DFT (r2SCAN) predicts that orthorhombic Ba3 Na2 Pd1 (Cmmm, orthorhombic) has an interband contribution to ε<sub>2</sub> at 0.5 eV of 37, an interband contribution to ε<sub>2</sub> at 0.75 eV of 25, an interband contribution to ε<sub>2</sub> at 1 eV of 21, an interband contribution to ε<sub>2</sub> at 1.25 eV of 22, an interband contribution to ε<sub>2</sub> at 1.5 eV of 14 and an interband contribution to ε<sub>2</sub> at 2 eV of 5.7. DFT (r2SCAN) predicts that orthorhombic Ge5 La3 (Fdd2, orthorhombic) has a volume per atom of 25.1 Å^3/atom. r²SCAN+rVV10 gives Ca5PoSe4 (I4/m) a m<sub>n</sub>* parallel to the (001) plane of 0.42 m_e and a conduction-band effective mass along c of 0.35 m_e. DFT (r2SCAN) gives tetragonal Ag3 Mg1 Zn2 (P4/mmm, tetragonal) an average Bader charge of Mg of 1.57 e, an average Bader charge of Ag of -0.70 e and an average Bader charge of Zn of 0.27 e. r²SCAN + spin-orbit coupling predicts that Ta4Co5Sb5 (I-4) has a spin splitting ΔE<sub>VB</sub> of 11 meV, a spin-splitting parameter α of the valence band of 0.15 eV Å, a spin splitting Δ<sub>CB</sub> of 22 meV and a spin-splitting coefficient α for conduction electrons of 0.20 eV Å. hybrid DFT (HSE06) gives rhombohedral As1 H1 Ra1 (R3m, rhombohedral) a calculated smallest direct gap of 1.90 eV, a bandgap calculated with spin–orbit coupling (SOC) of 1.35 eV and a calculated min. direct gap (incl. SOC) of 1.69 eV. DFT (r2SCAN) gives CsCl-type CoSi (Pm-3m, cubic) a CIE L* of 74, a CIELAB a* of 3, a b* of -1 and a CIELAB chroma C* of 3. DFT (r2SCAN) predicts that the 121Sb Mössbauer effect in orthorhombic Ge1 Sb2 Sc5 (Pnma, orthorhombic) has a Sb isomer shift δ (vs. InSb) of 1.79 mm/s, a signed quadrupole coupling constant (QCC) of Sb of 1.97 mm/s, a principal EFG component V<sub>zz</sub> at the Sb site of -4.48 ×10²¹ V/m² and an asymmetry parameter of the electric field gradient at Sb of 0.91.